DFT results

r²SCAN-L predicts that KFeS3 (space group R-3m) has a V/N of 21.2 Å³/atom.